Pca2₁ Hf0.5Zr0.5O2 with 3.12% Ca on cation sites, compensated by vacancies on 1.56% of O sites, Zr16Hf15CaO63 SQS (one configuration), (111) film, in-plane strain -3% biaxial, single domain, long axis labelled 1, polarization axis labelled 3 with its sense taken from the fluorite parent | DFT (LDA) (remark: not checked against measurements) | stiffness matrix element C11 441 GPa | stiffness matrix element C22 409 GPa | stiffness matrix element C33 376 GPa | stiffness matrix element C23 139 GPa | stiffness matrix element C13 167 GPa | stiffness matrix element C12 201 GPa
reaction Ir(C2H4)(Cp)* → Ir(C2H4)* + (Cp)* on Si-terminated IrSi(011) (axes b < a < c) | r²SCAN+rVV10//rev-vdW-DF2 (remark: this method puts whole depositions too far uphill) | ΔE_rxn (species adsorbed separately) -0.17 eV
oxidative attack of aqueous H2O2, accompanied by the F⁻ ion, on the Ge–Si bond of the SiGe model cluster Ge(SiH3)(OH)2-SiH3, stepwise oxidation mechanism, with 3 additional explicit waters, etchant as a preformed complex at 1 M | ωB97M-V/SMD//B3LYP-D4 (remark: this method missed its lab check; no saddle was found, so a constrained structure stands in for it) | ΔG of TS1 for Si-F bond formation at 25 °C with respect to the separate reactants 39.2 kJ mol⁻¹
amorphous SiO2 with 4.1 OH per nm², band of the bend of OH bonded to Si (mixed with the rock of CH3 bonded to N; 2 modes per cell) at the reacting site after the step O-H* + O-Hf(C5H5)(NMe2)2* → (O)2Hf(C5H5)(NMe2)* + HNMe2 (earlier: HfCp(NMe2)3 binds at O-H and loses NMe2 as HNMe2), 1.5 nm² cell | r²SCAN+rVV10 (remark: not checked against measurements; one small patch, and a learned potential made the glass; the product may have lower forms) | IR intensity per cell with the field normal to the surface 64 km/mol
diamond cubic elemental silicon, Mn_Si, charge +1, spin 1, about Td symmetry, nucleus: Si with 3 Si at 2.35 Å and 1 Mn at 2.49 Å, 2.49 Å from the atom with the most spin, mean of 4 alike | PBEsol on HSE06 geometries (remark: may be spin-contaminated) | Voronoi spin population of the atom -0.121 electrons
oxidative attack of H2O2 on the Si–Si bond of Si(SiH3)2(OH)–SiH3 (a cluster representing silicon) in water, 2 extra explicit H2O, [etchant] = 1 M, multistep oxidation pathway | ωB97M-V/SMD//B3LYP-D4 (remark: this method missed its lab check) | electronic energy of the reactant complex relative to the isolated reactants -34.8 kJ mol⁻¹ | electronic energy of the first saddle point (Si–O bond making with 2 H transfers) relative to the separated-reactant asymptote 35.6 kJ mol⁻¹ | electronic energy of the adduct intermediate relative to the separated reactants 34.9 kJ mol⁻¹ | electronic energy of the second transition state relative to the separated reactants (Si-O forms, Si-Si breaks, O-O breaks and H transfer) 55.6 kJ/mol | product complex (PC) electronic energy relative to infinitely separated reactants -560.9 kJ mol⁻¹
bare Mo(110), O atom (bonded to 3 Mo of the surface) of the adsorbed product of the step OH* → O* + H* (earlier: OH is adsorbed alone), coverage 0.89 per nm² | r²SCAN+rVV10 (remark: the product may have lower forms) | min. O-Mo bond length (to surface) 2.03 Å | maximum bond length r_max(O–Mo_surf) 2.05 Å | height relative to the topmost heavy atom of the surface before adsorption 1.2 Å
gaseous IF4, name: iodine tetrafluoride | ωB97X-D3(BJ) | zero point energy (ZPE) 0.209 eV | ω_min (harmonic) 118 cm⁻¹ | maximum harmonic vibrational wavenumber 618 cm⁻¹
gas-phase reaction YCp2(vinyl) → YCp2 + vinyl | r²SCAN-D4//PBE0-D3(BJ) (remark: not checked against measurements) | bond dissociation energy at 298 K (as an enthalpy) 323.7 kJ mol⁻¹
gas-phase DEA reaction ScCl3(NH3) + e⁻ → ScCl2(NH3) + Cl⁻ | r²SCAN-D4//ωB97X-D3(BJ) (remark: not checked against measurements) | 0 K thermochemical threshold energy 1.77 eV
As in place of one Ru atom 2.1 Å below the Al/Ru-terminated RuAl(110) surface | r²SCAN+rVV10 on rescaled rev-vdW-DF2 geometries (remark: the same calculation in rev-vdW-DF2 missed its lab check on pure metals; the slab may have a lower magnetic state) | ΔE_sub (As from AsH3(g) − 3/2 H2(g), Ru to Ru(s)) 0.22 eV | E_segr from a like site at 4.2 Å depth to this site (negative if exothermic) -0.44 eV
TaRuTe4 (No. 31), r²SCAN geometry, a < b < c setting | r²SCAN + spin-orbit coupling (remark: without dispersion, so weakly bound layers or chains may lie too far apart) | areal ballistic conductance for transport normal to the (001) plane 0.0474 ×10¹⁵ S/m² | areal ballistic conductance for transport normal to the (100) plane 0.242 ×10¹⁵ S/m² | areal ballistic conductance for transport normal to the (010) plane 0.0764 ×10¹⁵ S/m² | areal ballistic conductance for transport normal to the (110) plane 0.233 ×10¹⁵ S/m² | areal ballistic conductance for transport normal to the (101) plane 0.234 ×10¹⁵ S/m² | areal ballistic conductance for transport normal to the (011) plane 0.0699 ×10¹⁵ S/m²